First-principles data

When Mg8Pt4Pd2LiZn (P2/m) is calculated with PBEsol, the formation energy is -0.66 eV per atom.
When Fe2C (I4/mcm) (at 12 GPa) is calculated with BLYP, the D(E) averaged from about 0.2 eV below to about 0.2 eV above EF is 0.821 states/eV per atom, the spin polarisation in the vicinity of the Fermi level is -30.44 % and the max. atomic spin moment ms is 1.642 Bohr magnetons.
We ran PET-OMAD-S (machine-learned potential) on monoclinic PtPdSi2 (P21/m) (+2.4% (010) biaxial strain) and found that its ΔE vs. the undeformed cell is 7.966 meV/atom and its average in-plane normal stress (+ tensile, − compressive) is 3.645 GPa.
We ran MACE-MPA-0 (machine-learned potential) on tetrataenite (NiFe) (+4.5% [001]/[110] shear strain) and found that its ΔE vs. the undeformed cell is 8.296 meV/atom and its shearing stress (τ) is 5.194 GPa.
When Pb2Cd2SnS5 (I4mm) is calculated with PET-OMAD-S (machine-learned potential), the formation energy is -0.50 eV per atom.
We ran optB88-vdW on ZrTa2C3 (I4/mmm) (+2.4% uniaxial strain along [100]) and found that its D(E) averaged from about 0.2 eV below to about 0.2 eV above EF is 0.307 states/eV per atom.
When cubic Y6LuGaO (F-43m) is calculated with r2SCAN, the lattice constant a is 9.811 Å, the volumetric mass density is 5.586 g/cm³ and the mean NN distance is 2.637 Å.
We ran MS0 on tetragonal LaCuSb2O7Cl (P4/mmm) (pressure: 6 GPa) (remark: doubtful: the run may have ended in a false, metastable or unconverged electronic or spin state) and found that its D(E) averaged from about 0.4 eV below to about 0.4 eV above EF is 0.206 states/eV per atom and its max. atomic spin moment ms is 0.000 Bohr magnetons.